Calculations on the point defect F_i[0] in InGaAl2N4 (space group P-42m, No. 111) (32-atom supercell) with revPBE yield a calculated widest gap near the Fermi level of 1.844 eV and a calculated gap between filled and empty levels of 0.000 eV. With MACE-MPA-0 (machine-learned potential), we obtain for the (11-20) surface of 4H-ZnS (space group P63mc) (9.6 Å film) a surface energy of 0.42 J/m2. With LDA, we obtain for a nanosheet of SnBiSbTe4 (space group P21/m, No. 11) (layer count 1) an electron affinity of 4.46 eV. When Fe0.5Ni0.5 (alloy, Fm-3m) is measured, the ordered moment is 2.6 μB (for Fe, neutron diffraction and magnetometry). Calculations on L10 NiFe (space group P4/mmm) with vdW-DF2 yield a density of states within about 0.2 eV of the Fermi level of 0.602 states/eV per atom, a mean Fermi velocity of 4.892 10⁵ m/s, a spin polarisation near the Fermi level of -51.13 % and a largest spin moment on one atom of 2.679 μB. With revPBE, we obtain for the point defect Ti_Pb[0] (site 2 of 2) in Pb2SnTiO6 (space group R3m, No. 160) (30-atom cell, μ_i = μ_i(pure element)) a defect formation energy of -0.93 eV. Calculations on a neutral Se vacancy in Na2SeO4 (space group Fddd) (28-atom cell, from the pure elements) with PET-OMat-S+D3(BJ) (machine-learned potential) yield a defect formation energy of 10.98 eV. With AM05, we obtain for MgZn5O6 (space group Cm, No. 8) a bulk modulus of 143 GPa. Calculations on vanadium on the hafnium site in ordered Hf0.25Ti0.75 (space group P4/mmm, No. 123) (1 in every 8 substituted) with PBE yield a substitution energy of 0.28 eV.